Computed values

PET-OMAD-S (machine-learned potential) gives Cs4Rb2PAs (P-6m2) an elastic modulus C44 of 4.88 GPa, a Poisson's ratio (Voigt–Reuss–Hill average) of 0.296, a polycrystalline longitudinal sound velocity of 2.137 km s⁻¹, a polycrystalline transverse sound velocity of 1.150 km s⁻¹ and a Debye temperature from elastic wave velocities of 109.2 K. MS0 predicts that Cu2SiS3 (Imm2) (-2.25% equibiaxial strain in (010), other strain components zero) has an E_strain of 14.45 meV/atom and a mean in-plane normal stress in the tension-positive convention of -5.563 GPa. DFT (r2SCAN) gives Al2S2Se (Immm) a cell volume per atom of 19.3 Å^3/atom. hybrid DFT (HSE06) predicts that InGaS2Se (Cm) (+2.25% equibiaxial strain in (001), other strain components zero) (remark: without LO-TO splitting) has a highest-frequency Γ mode without LO–TO splitting of 324 cm⁻¹. hybrid DFT (HSE06) predicts that KRb3Pd2H4 (Amm2) (-2.4% uniaxial strain along [010], other dimensions held) has a calculated smallest valence-to-conduction band gap at the same k-point of 1.899 eV, an E_strain of 1.490 meV/atom and an axial stress under uniaxial loading (tensile positive) of -0.875 GPa. WC predicts that MgZn4Se4Te (Imm2) (remark: doubtful) has a hole effective mass mh* harmonically averaged over directions of 0.293 m₀. DFT (r2SCAN) predicts that Eu2O2Se (P-3m1) (ε_[11-20] = -3%, uniaxial) has a calculated electronic band gap of 0.00 eV. MACE-MPA-0 (machine-learned potential) gives rubidium sodium technetium oxide (Rb2NaTcO4) (I-4) a ΔHf of -1.67 eV per atom. DFT (r2SCAN) predicts that hafnium zirconium indium nitride (HfZr5In3N3) (Cm) has a lowest zone-center optical phonon frequency (negative if imaginary) of 81.89 cm⁻¹. DFT (r2SCAN) predicts that Ru2Ge3 (P-4c2) (+3% biaxial strain in the (001) plane) (remark: without LO-TO splitting) has a highest-frequency Γ mode without LO–TO splitting of 306 cm⁻¹. PET-OMat-S (machine-learned potential) gives Ir2Cd3 intermetallic (P-3m1) (remark: without LO-TO splitting) a highest-frequency Γ mode without LO–TO splitting of 210 cm⁻¹. hybrid DFT (HSE06) gives Li2HgSiSe3Te (Cm) a cell volume per atom of 25.5 Å^3/atom.